r2SCAN+U run on VCsF₄ in P2/c finished: F a-axis RMS displacement at 298 K = 0.130 angstrom, rms vibrational amplitude of F in the b direction at 298 K = 0.139 angstrom, rms displacement of F along c at 298 K = 0.133 angstrom
r2SCAN and r2SCAN+rVV10 run on BiLa₃S₆ in R3̄ finished: highest polar longitudinal optical phonon frequency = 316 cm^-1
r2SCAN and r2SCAN+rVV10 run on SnAl₂Te in I4̄2d (remark: signs depend on the cell's orientation) finished: electronic term of the EO tensor element r63 = 3.27 pm/V, electronic term of the EO tensor element r41 = 3.19 pm/V
DFT (r2SCAN) run on Sr2Zn2Sb2O in P63/mmc finished: highest polar longitudinal optical phonon frequency = 560 cm^-1